Simulation summary

HSE06 gives a neutral vanadium monovacancy in V₆CrGe (Pm-3) (simulation box of 32 atoms) a density of states N(E) averaged over approximately E_F ± 0.4 eV of 0.667 states/eV per atom.